DFT results

According to r2SCAN, the (10-10) surface of Zr3Au3Cu2 (P-62m) (11.9 Å film) has a N(E) within ~0.2 eV of E$_F$ of 0.886 states/eV per atom. According to WC, a (110)-oriented surface of Mg$_2$AuAg (Fm$\bar{3}$m) (9.2 Å thick) has a N(E) within ~0.2 eV of E$_F$ of 0.371 states/eV per atom. According to WC, a (001)-oriented surface of FePt$_2$ (I4/mmm) (17.0 Å thick) has a N(E) within ~0.2 eV of E$_F$ of 0.821 states/eV per atom, a degree of spin polarisation around E$_F$ of -23.15 %, a highest spin magnetic moment among all atomic sites of 2.928 μB, a MCA energy per film area (positive: easy axis, negative: easy plane) of 35.99 mJ/m² and a M$_{orb}$ for the most magnetic atomic species of 0.066 μB. According to PBEsol, the (10-10) surface of Nb4V2Mo3 (P-3m1) (7.8 Å film) has a N(E) within ~0.2 eV of E$_F$ of 1.120 states/eV per atom. At the r2SCAN level, a (10-10) film of ScInTe2 (about 11 Å thick (on the ordered crystal's own axes)) shows a N(E) within ~0.2 eV of E$_F$ of 0.296 states/eV per atom. At the PBEsol level, a (110)-oriented surface of FeCo$_2$Pt$_3$Ni$_2$ (P4mm) (9.4 Å thick) shows a N(E) within ~0.2 eV of E$_F$ of 1.295 states/eV per atom, a degree of spin polarisation around E$_F$ of -58.19 % and a highest spin magnetic moment among all atomic sites of 3.005 μB. At the HSE06 level, the (11-20) surface of UCuGe (P-6m2) (4.1 Å film) shows a N(E) within ~0.2 eV of E$_F$ of 0.638 states/eV per atom, a degree of spin polarisation around E$_F$ of 18.94 % and a highest spin magnetic moment among all atomic sites of 2.587 μB. According to r2SCAN, a (010) film of Hf2ZrIn3 (about 13 Å thick ({110} on the underlying tetragonal axes)) has a N(E) within ~0.2 eV of E$_F$ of 0.620 states/eV per atom. According to optB88-vdW, a two-dimensional structure of Ag$_2$CrBr$_6$ (R$\bar{3}$) (2-layer) has a N(E) within ~0.2 eV of E$_F$ of 1.042 states/eV per atom, a degree of spin polarisation around E$_F$ of 21.02 % and a highest spin magnetic moment among all atomic sites of 2.871 μB. According to rev-vdW-DF2, the (100) surface of Y2Au2Bi (P4/mbm) (7.9 Å film) has a N(E) within ~0.2 eV of E$_F$ of 0.753 states/eV per atom. At the PBEsol level, a (110)-oriented surface of Ta$_3$WMo$_2$ (P4/mmm) (9.0 Å thick) shows a N(E) within ~0.2 eV of E$_F$ of 0.860 states/eV per atom. According to r2SCAN, YAgAl (P$\bar{6}$2m) has a N(E) within ~0.2 eV of E$_F$ of 0.569 states/eV per atom. At the r2SCAN level, a (110)-oriented surface of TaW$_2$Mo (F$\bar{4}$3m) (6.7 Å thick) shows a N(E) within ~0.2 eV of E$_F$ of 0.936 states/eV per atom. At the PBEsol level, a (110)-oriented surface of PtAgCu$_2$ (P4/mmm) (5.9 Å thick) (remark: doubtful) shows a N(E) within ~0.2 eV of E$_F$ of 0.419 states/eV per atom. According to MS-PBEl, a sheet of Nb2TiSe6 (C2/m) (1 layer) has a N(E) within ~0.2 eV of E$_F$ of 0.579 states/eV per atom. According to HISS, a (110)-oriented surface of fluorite PaO$_2$ (5.7 Å thick) has a N(E) within ~0.2 eV of E$_F$ of 0.533 states/eV per atom. According to r²SCAN+rVV10, the (010) surface of CoNiAs (Pnma) (5.2 Å film) has a N(E) within ~0.2 eV of E$_F$ of 0.688 states/eV per atom. According to HSE06, a (11$\bar{2}$0)-oriented surface of SrAuAg (P$\bar{6}$m2) (9.4 Å thick) has a N(E) within ~0.2 eV of E$_F$ of 0.240 states/eV per atom. According to r2SCAN, a (10$\bar{1}$1)-oriented surface of RuPt (R$\bar{3}$m) (9.3 Å thick) has a N(E) within ~0.2 eV of E$_F$ of 1.070 states/eV per atom. According to HSE06, a (11$\bar{2}$0)-oriented surface of Be$_6$NiZn (R$\bar{3}$m) (7.3 Å thick) has a N(E) within ~0.2 eV of E$_F$ of 0.208 states/eV per atom. At the HSE06 level, TiNi$_5$Cu$_2$ (I4/mmm) shows a N(E) within ~0.2 eV of E$_F$ of 0.230 states/eV per atom. At the PBEsol level, the (100) surface of ScNiAlN (P4/nmm) (8.3 Å film) shows a N(E) within ~0.2 eV of E$_F$ of 0.532 states/eV per atom. According to r2SCAN, La$_3$CoGa$_3$Sn$_2$ (P$\bar{6}$2m) has a N(E) within ~0.2 eV of E$_F$ of 0.453 states/eV per atom. According to LDA, a (111)-oriented surface of In$_3$Sn (Pm$\bar{3}$m) (8.1 Å thick) (remark: doubtful) has a N(E) within ~0.2 eV of E$_F$ of 0.425 states/eV per atom.